Relaxed structures from a DFT study of a free-standing (011) film of 8 cation layers cut from polar orthorhombic (Pca21) Hf0.5Zr0.5O2; polar axis c, Hf and Zr in alternate planes, with 2 × (F⁻ added on the positive face and O replaced by F on the negative face) per 37 Å² cell

They can include metastable forms, forms that only their symmetry keeps from distorting, and reference structures, such as a clean host or a free molecule. Many lattices were held, and may come from another functional. Learned potentials proposed many of the starting structures, and made any amorphous part.

A film (4 F, 8 Hf, 30 O and 8 Zr atoms), relaxed in r2SCAN+rVV10:
50
Lattice="5.2481 0 0 0.0182 7.1418 0 0 0 28" pbc="T T F"
F 4.759 5.223 6.988
F 4.126 1.508 7.126
O 1.885 6.103 7.604
Hf 0.287 0.038 7.905
O 1.225 1.881 7.901
Zr 4.998 3.37 7.992
O 3.097 3.623 8.576
O 3.927 6.988 9.207
O 0.54 4.487 9.349
Zr 2.427 5.415 9.447
Hf 2.687 1.697 9.53
O 1.208 0.148 9.73
O 4.645 2.242 9.989
O 1.948 2.781 10.993
O 3.86 5.156 11.045
Zr 4.999 7.022 11.241
Hf 0.121 3.662 11.34
O 1.305 5.491 11.433
O 3.1 0.61 11.579
O 0.41 1.224 12.61
O 3.901 3.389 12.836
Hf 2.733 5.235 12.921
Zr 2.36 1.813 13.02
O 1.224 3.747 13.216
O 4.593 6.075 13.289
O 2.031 6.811 14.003
O 3.833 1.638 14.644
Hf 0.143 0.077 14.693
Zr 5.008 3.492 14.699
O 1.234 1.978 15.006
O 3.141 4.439 15.018
O 0.524 5.144 15.685
O 3.908 6.938 16.31
Hf 2.732 1.711 16.422
Zr 2.355 5.347 16.568
O 1.285 0.152 16.693
O 4.477 2.826 16.852
O 1.868 3.342 17.411
Zr 5.012 7.001 18.026
O 3.211 0.942 18.446
O 3.786 5.212 18.379
Hf 0.123 3.577 18.482
O 1.104 5.492 18.578
O 0.509 1.509 19.017
Zr 2.234 1.62 20
F 3.888 3.072 19.978
Hf 2.583 5.217 20.087
O 1.446 3.567 20.326
O 2.104 7.003 20.846
F 4.304 5.415 21.012

A film (4 F, 8 Hf, 30 O and 8 Zr atoms), relaxed in r2SCAN+rVV10:
50
Lattice="5.2481 0 0 0.0182 7.1418 0 0 0 27.8" pbc="T T F"
F 4.823 5.366 6.986
O 4.018 1.554 7.423
F 1.904 6.192 7.515
O 1.228 1.885 7.81
Hf 0.108 0.119 7.922
Zr 4.973 3.346 7.922
O 3.109 3.743 8.573
Hf 2.721 1.68 9.289
O 0.602 4.431 9.312
O 3.881 6.928 9.273
Zr 2.442 5.387 9.601
O 1.215 0.111 9.659
O 4.627 2.181 10.012
O 1.99 2.61 10.916
O 3.912 5.066 11.036
Hf 0.193 3.571 11.298
Zr 5.047 6.954 11.292
O 1.354 5.434 11.435
O 3.139 0.301 11.842
O 0.514 1.054 12.662
O 3.971 3.303 12.783
Zr 2.445 1.776 13.021
Hf 2.82 5.204 12.966
O 1.297 3.67 13.155
O 4.721 5.897 13.359
O 2.107 6.581 14.269
O 3.901 1.559 14.601
Zr 5.083 3.434 14.671
Hf 0.188 0.005 14.756
O 1.315 1.903 14.946
O 3.184 4.277 14.983
O 0.515 5.044 15.756
O 3.969 6.932 16.349
Hf 2.792 1.667 16.4
Zr 2.412 5.355 16.452
O 1.302 0.152 16.735
O 4.58 2.701 16.791
O 1.948 3.291 17.356
Zr 5.049 6.969 18.125
O 3.851 5.099 18.164
Hf 0.207 3.543 18.365
O 3.266 0.983 18.466
O 1.239 5.455 18.493
O 0.566 1.543 19.06
Hf 2.678 5.256 19.901
Zr 2.297 1.638 20.02
F 4.014 3.304 20.033
F 4.56 6.224 20.207
O 1.574 3.617 20.308
O 2.149 6.973 20.814

A film (4 F, 8 Hf, 30 O and 8 Zr atoms), relaxed in r2SCAN+rVV10:
50
Lattice="5.2481 0 0 0.0182 7.1418 0 0 0 30.1" pbc="T T F"
F 4.894 4.04 7.009
F 5.221 6.906 7.21
O 1.378 2.077 8.754
Zr 0.049 3.662 8.801
O 4.122 1.855 8.893
Hf 0.227 0.362 8.989
O 1.013 5.478 9.295
O 3.596 4.104 9.885
Hf 2.767 2.083 10.35
O 4.037 6.95 10.502
O 1.457 0.439 10.775
Zr 2.411 5.511 10.809
O 1.373 3.498 11.115
O 4.157 2.139 11.85
Zr 5.037 0.136 12.327
O 3.888 5.094 12.5
O 1.224 5.655 12.586
Hf 0.115 3.57 12.75
O 0.952 1.609 13.255
O 3.55 0.218 13.703
Hf 2.755 5.38 14.232
O 3.884 3.239 14.416
O 1.31 3.827 14.491
Zr 2.41 1.68 14.666
O 1.576 6.807 15.173
O 4.224 5.503 15.615
Zr 5.029 3.495 16.169
O 3.915 1.329 16.351
O 1.241 1.923 16.415
Hf 0.141 6.915 16.581
O 0.917 4.939 17.147
O 3.5 3.6 17.519
Hf 2.73 1.631 18.077
O 3.876 6.557 18.224
O 1.294 0.043 18.323
Zr 2.395 5 18.558
O 1.512 3.04 19.031
O 4.181 1.758 19.465
Zr 5.012 6.85 19.921
O 3.844 4.593 20.263
O 1.167 5.292 20.323
Hf 0.16 3.158 20.532
O 0.949 1.124 20.837
O 3.481 6.967 21.215
Hf 2.595 5.176 21.991
F 4.182 2.304 22.139
O 1.613 3.319 22.063
Zr 2.355 1.233 22.18
F 4.127 4.768 23.091
O 1.83 6.715 23.071
